| Crystal | Functional | Static dielectric constant |
|---|---|---|
| zinc-blende boron arsenide | r2SCAN+D4 | 9 |